Computed values

H interstitial near the amorphous Al$_{2}$O$_{3}$/amorphous InGaZnO$_{4}$ interface, depth of 4.5 Å in amorphous InGaZnO$_{4}$ from interface 1, 1 O neighbor(s) in charge state +1, 1 Ga neighbor(s) in charge state -1 | DFT-HSE06 (remark: one site in one model; its depth differs with its charge) | net spin moment (charge state +1): 0.00 μB | length of the H atom's shortest bond, to O (charge state +1): 0.989 Å | intrinsic atomic orbital (IAO) charge of the H atom (charge state +1): 0.37 e
O vacancy with added NH near the a-SiO$_{2}$/a-InGaZnO$_{4}$ interface, z = 3.3 Å into amorphous InGaZnO$_{4}$, with z = 0 at interface 1 | DFT-HSE06 (remark: one site in one model; the passivant doesn't stay bonded at the defect) | net spin moment (charge state +2): 0.00 μB
hydrogen interstitial (H_i) in the vicinity of the SiO$_{2}$–4H-SiC(1$\bar{1}$00) interface, distance to interface 1 = 0.9 Å, in a-SiO$_{2}$, CN(O) = 1 at q = +1, CN(O) = 1 at q = -1 | DFT-HSE06 (remark: one site in one model; the H stays a proton, with its electrons on the stack's own atoms) | net spin moment (charge state 0): 1 μB | length of the H atom's shortest bond, to O (charge state 0): 0.971 Å | intrinsic atomic orbital (IAO) charge of the H atom (charge state 0): 0.38 e | largest Hirshfeld spin of one atom, on C (charge state 0): 0.56 μB
oxygen vacancy near the a-HfO$_{2}$/a-In$_{2}$O$_{3}$ interface, layer: amorphous In$_{2}$O$_{3}$, distance from interface 2: 0.5 Å, bonded atoms: 1 Hf + 2 In | DFT-HSE06 (remark: one site in one model) | net spin moment (charge state +1): 1 μB | shortest distance across the vacancy, In-In (charge state +1): 3.35 Å | largest Hirshfeld spin of one atom, on In (charge state +1): 0.46 μB